First-principles data

When Cu$_2$InBS$_4$ (space group No. 82) is calculated with r2SCAN+rVV10, the mass per unit volume is 4.58 g/cm3, the E$_{compound}$ − E$_{competing}$ phases is 26 meV/atom and the cohesion energy is 4.21 eV/atom.

When Ca$_2$V$_2$O$_7$ (space group No. 2) is calculated with r²SCAN, the mass per unit volume is 3.38 g/cm3, the E$_{compound}$ − E$_{competing}$ phases is -46 meV/atom and the cohesion energy is 6.05 eV/atom.

We ran PBEsol on V6GeSi (space group Pm-3) and found that its mass per unit volume is 6.60 g/cm3, its E$_{compound}$ − E$_{competing}$ phases is -1 meV/atom and its DOS at the Fermi level is 1.69 per eV per atom.

When Ta$_2$NbRu (space group No. 225) is calculated with r²SCAN, the mass per unit volume is 13.93 g/cm3, the E$_{compound}$ − E$_{competing}$ phases is 20 meV/atom, the cohesion energy is 7.45 eV/atom and the DOS at the Fermi level is 0.59 per eV per atom.

When Rb$_2$NiAs$_2$ (space group No. 63) is calculated with r²SCAN, the mass per unit volume is 4.34 g/cm3, the E$_{compound}$ − E$_{competing}$ phases is -27 meV/atom and the cohesion energy is 2.90 eV/atom.

When ZnBeSe$_2$ (space group No. 122) is calculated with r²SCAN, the mass per unit volume is 4.88 g/cm3, the E$_{compound}$ − E$_{competing}$ phases is 10 meV/atom and the cohesion energy is 3.47 eV/atom.

We ran PBEsol on Sc$_2$Au (space group No. 62) and found that its mass per unit volume is 7.68 g/cm3, its E$_{compound}$ − E$_{competing}$ phases is -75 meV/atom and its DOS at the Fermi level is 0.80 per eV per atom.

When Ti$_2$CdN (space group No. 194) is calculated with r²SCAN, the mass per unit volume is 6.47 g/cm3, the E$_{compound}$ − E$_{competing}$ phases is -16 meV/atom, the cohesion energy is 4.92 eV/atom and the DOS at the Fermi level is 0.48 per eV per atom.

When V$_4$Ga$_2$CN (space group No. 164) is calculated with r²SCAN, the mass per unit volume is 6.59 g/cm3, the E$_{compound}$ − E$_{competing}$ phases is 5 meV/atom, the cohesion energy is 5.32 eV/atom and the DOS at the Fermi level is 0.56 per eV per atom.

We ran r2SCAN+rVV10 on Ba$_5$Sr$_4$Ca$_4$ (space group No. 87) and found that its mass per unit volume is 2.78 g/cm3, its E$_{compound}$ − E$_{competing}$ phases is 20 meV/atom, its cohesion energy is 2.13 eV/atom and its DOS at the Fermi level is 0.64 per eV per atom.

We ran r2SCAN+rVV10 on SiTe (space group No. 12) and found that its mass per unit volume is 4.16 g/cm3, its E$_{compound}$ − E$_{competing}$ phases is 118 meV/atom, its cohesion energy is 3.62 eV/atom and its DOS at the Fermi level is 0.11 per eV per atom.

We ran r²SCAN on FePt$_3$Sb$_8$ (space group No. 10) and found that its mass per unit volume is 9.64 g/cm3, its E$_{compound}$ − E$_{competing}$ phases is 32 meV/atom, its cohesion energy is 3.87 eV/atom and its DOS at the Fermi level is 0.21 per eV per atom.

When BiMgScSe$_4$ (space group No. 10) is calculated with r2SCAN+rVV10, the mass per unit volume is 5.76 g/cm3, the E$_{compound}$ − E$_{competing}$ phases is 85 meV/atom and the cohesion energy is 3.97 eV/atom.

We ran r²SCAN on LiDy4Se5 (space group I4/m) and found that its mass per unit volume is 7.54 g/cm3, its E$_{compound}$ − E$_{competing}$ phases is 1 meV/atom and its DOS at the Fermi level is 0.30 per eV per atom.

We ran r²SCAN on Be15NiO16 (space group P1) and found that its mass per unit volume is 3.28 g/cm3, its E$_{compound}$ − E$_{competing}$ phases is 53 meV/atom and its cohesion energy is 6.16 eV/atom.

When Zn$_{16}$RuSi$_{15}$O$_{48}$ (space group No. 1) is calculated with r²SCAN, the mass per unit volume is 4.39 g/cm3.